| Compound | Symmetry | Functional | Lowest optical phonon at the zone centre (negative if imaginary) [cm⁻¹] | Mean electronic relative permittivity | Long-wavelength refractive index (mean over directions) | Birefringence (extraordinary less ordinary index) |
|---|---|---|---|---|---|---|
| AlGaMgO₄ | R3m | DFT-PBE | 127.6 | 3.530 | 1.879 | 0.005 |